* a 6-atom Ag cluster on bare TiN(100), unreacted with the surface: r2SCAN+rVV10 (remark: this method missed its lab check; a larger cell may hold a lower, longer shape) energy of the heaped or upright form less the flat-lying form 0.24 eV
* wurtzite Al₀.₇₅Sc₀.₂₅N with Hf on 8.33% of the cation sites and C on 8.33% of the anion sites, zero stress, one Al₃₂Sc₁₂Hf₄C₄N₄₄ SQS supercell, coherent switching path through the planar layered-hexagonal structure: HSE06 on r2SCAN+rVV10 geometries computed band gap (at the transition state) 2.27 eV
* hydrogenated amorphous silicon, with 10% H (modelled as H12Si108), reaction Si-H + H2O → Si-OH + H2 of one molecule with one Si-H bond, at one 1.5 Å bond picked for a low product, with the attacked Si bonded to 1 H and 3 Si, and the leaving H to 1 Si: transition-state theory on r2SCAN+rVV10 (remark: not checked against measurements; a learned potential made the glass; some cells of the glass have a lower form; may be several orders of magnitude too high; no tunnelling or back reaction) log10 of the rate per bond in s⁻¹ (in equilibrium with the gas at 1 bar, 25 °C) -14.0
* gallium nitride in P6₃mc, ordered Si-for-N substitution (1 per 8 N sites), wurtzite-type, uncharged Ga₈N₇Si cell in space group P3m1, [0001] tensile loading with all other stresses relaxed to zero: r2SCAN meta-GGA shortest Ga-N distance (among the unstrained crystal's neighbours, at the highest stress) 1.98 Å, longest Ga-N distance (among the unstrained crystal's neighbours, at the highest stress) 2.39 Å, shortest Ga-Si distance (among the unstrained crystal's neighbours, at the highest stress) 2.29 Å, longest Ga-Si distance (among the unstrained crystal's neighbours, at the highest stress) 2.35 Å
* argutite (germania), P substituting for Ge (PGe), +1 charge state, 1 × 10²⁰ defects per cm³, excluding scattering by free carriers, isotropic average: HSE06 (partly with r2SCAN force constants) + T-matrix and Boltzmann transport (remark: the same calculation in r2SCAN missed its lab check on dopants that give free carriers; the defect's scattering is probably a little low) lattice thermal conductivity at 300 K (with only the defect's force-constant change) 47.2 W/(m K)
* In₈La₂Rh in P4/mmm, structure optimized with r2SCAN: DFT (PBEsol) product ρλ of resistivity and mean free path (constant mean free path, along a) 14.5 ×10⁻¹⁶ Ω m², product ρλ of resistivity and mean free path (constant mean free path, along c) 33.6 ×10⁻¹⁶ Ω m², product ρλ of resistivity and mean free path (constant mean free path, from the conductivity's mean over directions) 17.9 ×10⁻¹⁶ Ω m²
* dissociative electron attachment to gas-phase SiF(SH) forming SH⁻ and SiF: PBE0-D3(BJ)//ωB97X-D3(BJ) (remark: not checked against measurements) thermochemical threshold energy at 0 K 1.53 eV
* Cl/Si(100)-(2×1) (1 Cl per dimer atom) vs a-SiO₂ (OH density 4.1 nm⁻²), initial uptake of Si2H6 with no inhibitor, precursor gas at 10 Pa: transition-state theory on r2SCAN+rVV10 (no better than guessing on published processes) (remark: this method missed its lab check on sticking probabilities; first steps on ideal surfaces, not a film's selectivity; one patch of a glass that a learned potential made; the limits are for a further step that takes 1 s or no time; the slab has a lower form; this approach missed its lab check on selectivity; uptake on Cl-terminated Si is rough) lower limit of log10 of the uptake rate on Cl-terminated Si over that on SiO2 (400 °C) -8.3, lower limit of log10 of the uptake rate on Cl-terminated Si over that on SiO2 (500 °C) -7.1, lower limit of log10 of the uptake rate on Cl-terminated Si over that on SiO2 (600 °C) -6.1, upper limit of log10 of the uptake rate on Cl-terminated Si over that on SiO2 (400 °C) -2.3, upper limit of log10 of the uptake rate on Cl-terminated Si over that on SiO2 (500 °C) -1.9, upper limit of log10 of the uptake rate on Cl-terminated Si over that on SiO2 (600 °C) -1.5
* In-Ga-Zn oxide (amorphous, 4:2:3 metal atomic ratio), Ga atom (neighbours O at 1.80, 1.83 and 1.94 Å; H at 1.58 Å; nearest metal Zn at 2.93 Å; 1.58 Å from the defect) at an O vacancy holding two H (charge +2; as one H on metal and a hydroxyl; the missing O was bonded to 1 In, 1 Ga and 2 Zn; nearest metals Ga at 1.8 Å, Zn at 2.1 Å, In at 2.5 Å, Zn at 2.9 Å and Zn at 3.5 Å): LAK ΔSCF on r2SCAN geometries (remark: not checked against measurements; a learned potential made the glass; without the cell's charged background, about 0.2 eV higher per unit of positive charge) core-level Ga 2p binding-energy shift (relative to its element's mean in the defect-free film) 0.44 eV
* the gas-phase dissociative electron attachment e⁻ + PdH2 → PdH + H⁻: r2SCAN-D4//ωB97X-D3(BJ) (remark: not checked against measurements; a species has a lower, rearranged form) thermochemical threshold energy at 0 K 0.67 eV
* parallel-stacked 4-layer WS₂ with an AbA BcB AbA BcB sequence, stacking listed bottom to top, anions in uppercase, symmetric dual-gate doping, electronic temperature 300 K, fixed atomic positions: rev-vdW-DF2 with spin-orbit coupling (remark: not checked against measurements) share of the carriers on layer 1 from the bottom with 3×10¹³ holes per cm² 0.16, share of the carriers on layer 2 from the bottom with 3×10¹³ holes per cm² 0.35, share of the carriers on layer 3 from the bottom with 3×10¹³ holes per cm² 0.31, share of the carriers on layer 4 from the bottom with 3×10¹³ holes per cm² 0.18, share of the carriers on layer 1 from the bottom with 1×10¹³ holes per cm² 0.12, share of the carriers on layer 2 from the bottom with 1×10¹³ holes per cm² 0.41
* amorphous HfO2 with 6.7 OH per nm², reaction OH* + benzotriazole → C6H4N3* + H2O, 1.19 nm² cell, gas at 10 Pa: transition-state theory on HSE06-D3(BJ)//r2SCAN+rVV10 (remark: r2SCAN+rVV10 missed its lab check on sticking probabilities; a lower path may exist; one patch of a glass that a learned potential made; other bonds change too; the product can fall back, so it assumes a further step that takes 1 s) log10 of the net rate per site in s⁻¹, ignoring competing reactions (150 °C) -3.4, log10 of the net rate per site in s⁻¹, ignoring competing reactions (250 °C) -2.5, log10 of the net rate per site in s⁻¹, ignoring competing reactions (350 °C) -0.9, log10 of the net rate per site in s⁻¹, ignoring competing reactions (450 °C) -0.3